Computed values

r2SCAN run on HoIn3 (Pm-3m) finished: total magnetic moment per atom = 0.99 μB per atom
vdW-DF-C09 run on HfPt2S3Se3 (Cm) finished: electron band mass = 0.43 m₀
optB88-vdW run on Mo2Nb2O11 (#166), substitutional vanadium on the Mo site, sublattice concentration 1/4 finished: M_tot per cell = 0.992 μ_B, largest atomic spin magnetic moment = 0.154 μ_B
PBEsol run on Ir2InYO7 (#74) finished: electronic density of states near the Fermi level (within about 0.4 eV) = 0.450 states/eV per atom, isotropic shear modulus μ (Hill approximation) = 94.63 GPa, Young's modulus E in the Hill approximation = 247.1 GPa, highest Gamma-point phonon wavenumber of the calculated cell = 737.5 1/cm, enthalpy of mixing ΔH_mix from the Fd-3m end members Y2Ir2O7 and In2Ir2O7 = -4.349 meV atom⁻¹, ν_VRH = 0.305
HSE06 run on (110)-oriented TiNaCs2Cl6 surface (#225), film thickness 14.6 Å finished: ionisation energy = 5.90 eV
PBEsol run on VCr4Te8 (#164), substitutional Br on the Te site (Br_Te) (4-fold site), sublattice concentration 1/16 finished: substitutional energy = -0.30 eV
r²SCAN+rVV10 run on (001)-oriented B1 TaC surface, film thickness 8.9 Å finished: electronic density of states near the Fermi level (within about 0.2 eV) = 0.276 states/eV per atom
r²SCAN+D3(BJ)-ATM run on In4Al3P3As4 (Cm), Si substituting for Al (site 2 of 3), 1 in 9 (remark: doubtful: it includes the strain energy of another functional's geometry) finished: substitutional energy = 2.12 eV
r2SCAN run on AlNiRu2TiSi (#107) finished: calculated energy band gap = 0.00 eV
HSE06 run on Al4Cs4AsTe7 (#1), near pair finished: calculated maximum gap around the Fermi energy = 2.501 eV, calculated energy of the lowest unoccupied state relative to the highest occupied state = 2.501 eV, energy change ΔE on forming the pair from isolated defects = -0.653 eV
r2SCAN run on ZnMgCd4S6 (#1) finished: electron band mass = 0.19 m₀
PBEsol run on (110)-oriented NaCl-type NpSe surface, film thickness 8.0 Å finished: total magnetic moment per atom = 2.24 μB per atom